{"formula": "gas-phase abstraction Cu(iPr-amd) + H → Cu(CH3CH(CH2)NC(CH3)NCH(CH3)CH3) + H2", "case": "iPr-amd: N,N'-diisopropylacetamidinate", "xc": "r2SCAN-D4//ωB97X-D3(BJ)", "remark": "the same calculation in ωB97M-V missed its lab check on transition metals' reaction enthalpies", "enthalpy of reaction at 298 K [kJ mol⁻¹]": -85.1}
{"formula": "gas-phase reaction Al(NMe2)3 + H2O → Al(NMe2)2(OH) + HNMe2", "xc": "PBE0-D3(BJ)", "remark": "not checked against measurements", "reaction enthalpy at 298 K [kJ mol⁻¹]": -45.4, "ΔS(298 K, 1 bar) for the reaction [J/(mol K)]": 42}
{"formula": "gas-phase reaction Hf(NHMe)4 → HfH(NHMe)3 + HN=CH2", "xc": "PBE0-D3(BJ)", "remark": "not checked against measurements", "reaction enthalpy at 298 K [kJ mol⁻¹]": 213.0, "ΔS(298 K, 1 bar) for the reaction [J/(mol K)]": 158}
{"formula": "gas-phase reaction Al(CH3CH(CH3)O)(CH3)2 + cyclo[OSiH2OSiH2OSiH2OSiH2] → Al(OSiH2OSiH2OSiH2OSiH2OCH(CH3)2)(CH3)2", "case": "second reactant: a molecular model of a siloxane ring of four Si; surface modeled: silica", "xc": "r2SCAN-D4//ωB97X-D3(BJ)", "remark": "not checked against measurements; the new group bends back onto the metal, which a surface may not allow; the bond is only partly broken in the product", "enthalpy of reaction at 298 K [kJ mol⁻¹]": -107.5}
{"formula": "gas-phase reaction SiH2I2 + HF → SiHFI2 + H2", "xc": "ωB97M(2)//PBE0-D3(BJ)", "reaction enthalpy at 298 K [kJ mol⁻¹]": -117.2}
{"formula": "the gas-phase protolysis WOCl4 + (CH3)2NNH2 → WO(CH3N(CH3)NH)Cl3 + HCl", "xc": "CCSD(T)//ωB97X-D3(BJ)", "remark": "the same calculation in ωB97M-V missed its lab check on transition metals' reaction enthalpies", "enthalpy of reaction at 298 K [kJ mol⁻¹]": -58.0}
{"formula": "gas-phase protolysis MoO2Br2 + (CH3)2NNH2 → MoO2(CH3N(CH3)NH)Br + HBr", "xc": "CCSD(T)//ωB97X-D3(BJ)", "remark": "the same calculation in ωB97M-V missed its lab check on transition metals' reaction enthalpies", "enthalpy of reaction at 298 K [kJ mol⁻¹]": -6.3}
{"formula": "gas-phase reaction Al(CH3)Br2 → Al(CH3)Br + Br", "xc": "rev-vdW-DF2//PBE0-D3(BJ)", "remark": "not checked against measurements", "reaction enthalpy at 298 K [kJ mol⁻¹]": 404.5}
{"formula": "the gas-phase protolysis SiHCl3 + CH3OH → SiCl3OCH3 + H2", "xc": "ωB97M-V//ωB97X-D3(BJ)", "enthalpy of reaction at 298 K [kJ mol⁻¹]": -106.6, "Gibbs free energy of reaction at 100 °C and 1 bar [kJ mol⁻¹]": -91.9, "Gibbs free energy of reaction at 200 °C and 1 bar [kJ mol⁻¹]": -87.9, "Gibbs free energy of reaction at 300 °C and 1 bar [kJ mol⁻¹]": -84.2, "Gibbs free energy of reaction at 400 °C and 1 bar [kJ mol⁻¹]": -80.7}
{"formula": "gas-phase reaction SeH(OtBu) → Se + tBuOH", "xc": "r2SCAN-D4//PBE0-D3(BJ)", "remark": "not checked against measurements", "reaction enthalpy at 298 K [kJ mol⁻¹]": 101.3}
{"formula": "gas-phase reaction Al(NEtMe)3 + H2O → Al(NEtMe)2(OH) + HNEtMe", "xc": "ωB97M(2)//PBE0-D3(BJ)", "remark": "not checked against measurements", "reaction enthalpy at 298 K [kJ mol⁻¹]": -53.8}
{"formula": "gas-phase abstraction pathway from MoO2F2 + H to MoO2F + HF", "xc": "PBE0-D3(BJ)//ωB97X-D3(BJ)", "remark": "the same calculation in ωB97M-V missed its lab check on transition metals' reaction enthalpies", "enthalpy of reaction at 298 K [kJ mol⁻¹]": -11.2}
{"formula": "gas-phase reaction Al(CH3CH(CH2)CH3)3 → Al(CH3CH(CH2)CH3) + CH3CH(CH3)CH2CH2CH(CH3)CH3", "xc": "optB88-vdW//PBE0-D3(BJ)", "remark": "not checked against measurements", "reaction enthalpy at 298 K [kJ mol⁻¹]": 132.9}
{"formula": "gas-phase addition Ta((CH3)3CN)(N(CH3)2)3 + BH3 → TaH(BH2NC(CH3)3)(N(CH3)2)3", "xc": "r2SCAN-D4//ωB97X-D3(BJ)", "remark": "not checked against measurements", "enthalpy of reaction at 298 K [kJ mol⁻¹]": -135.9}
{"formula": "gas-phase reaction MoCl4(PMe3)2 + SiH4 → MoHCl3(PMe3)2 + SiH3Cl", "xc": "r2SCAN-D4//PBE0-D3(BJ)", "remark": "not checked against measurements", "reaction enthalpy at 298 K [kJ mol⁻¹]": 16.3}
{"formula": "gas-phase silyl group transfer between TiF4 and SiH2Cl2 producing Ti(SiHCl2)F3 and HF", "xc": "PW6B95-D3(BJ)//ωB97X-D3(BJ)", "remark": "not checked against measurements", "enthalpy of reaction at 298 K [kJ mol⁻¹]": 189.9}
{"formula": "vapor-phase conversion of TiBr4 and CH3 into TiBr3 and CH3Br by an abstraction mechanism", "xc": "r2SCAN-D4//ωB97X-D3(BJ)", "remark": "the same calculation in ωB97M-V missed its lab check on transition metals' reaction enthalpies", "enthalpy of reaction at 298 K [kJ mol⁻¹]": 55.4}
{"formula": "gas-phase abstraction Co(tmeda)Cl2 + CH3 → Co(tmeda)Cl + CH3Cl", "case": "tmeda: tetramethylethylenediamine", "xc": "r2SCAN-D4//ωB97X-D3(BJ)", "remark": "the same calculation in ωB97M-V missed its lab check on transition metals' reaction enthalpies", "enthalpy of reaction at 298 K [kJ mol⁻¹]": 70.4}
{"formula": "gas-phase reaction Si(CH3)3(OCH3) + SiH(OSiH3)3 → SiH(CH3)3 + Si(OCH3)(OSiH3)3", "case": "second reactant: a molecular model of a hydride; surface modeled: silica", "xc": "r2SCAN-D4//ωB97X-D3(BJ)", "remark": "not checked against measurements", "enthalpy of reaction at 298 K [kJ mol⁻¹]": -16.6}
{"formula": "gas-phase reaction Al(CH3CH(CH2)CH3)2(dmap) → AlH(CH3CH(CH2)CH3)(dmap) + CH3C(CH2)CH3", "case": "dmap: 1-dimethylamino-2-propoxide", "xc": "PBE0-D3(BJ)", "remark": "the same calculation in ωB97M-V missed its lab check", "reaction enthalpy at 298 K [kJ mol⁻¹]": 111.2, "reaction entropy change, ΔSr, at 298 K and 1 bar [J/(mol K)]": 186}
{"formula": "the gas-phase reaction ZrBr4 + H2O → ZrBr3(OH) + HBr", "xc": "ωB97M-V//PBE0-D3(BJ)", "remark": "not checked against measurements", "reaction enthalpy at 298 K [kJ mol⁻¹]": 6.9, "ΔG_rxn at 298 K and 1 bar [kJ mol⁻¹]": 0.0, "ΔG_rxn at 500 K and 1 bar [kJ mol⁻¹]": -6, "ΔG_rxn at 700 K and 1 bar [kJ mol⁻¹]": -13}
{"formula": "the gas-phase reaction SeBr2 + NH3 → SeBr(NH2) + HBr", "xc": "r2SCAN-D4//PBE0-D3(BJ)", "remark": "not checked against measurements", "reaction enthalpy at 298 K [kJ mol⁻¹]": 27.6}
{"formula": "the gas-phase reaction MoCpEt(CO)3 + H2 → MoCpH(CO)3 + C2H6", "xc": "r2SCAN-D4//PBE0-D3(BJ)", "remark": "not checked against measurements", "reaction enthalpy at 298 K [kJ mol⁻¹]": -89.3}
{"formula": "gas-phase ligand-exchange reaction AlH(CH3)2 + SiH2Cl2 → AlH(CH3)Cl + SiH2ClCH3", "xc": "CCSD(T)//ωB97X-D3(BJ)", "remark": "not checked against measurements", "enthalpy of reaction at 298 K [kJ mol⁻¹]": -83.5}